DFT results

HSE06 predicts that tetragonal silver indium diselenide (ε_biax = +1% in the (110) plane) has a strain normal to the (110) plane of -0.956 %.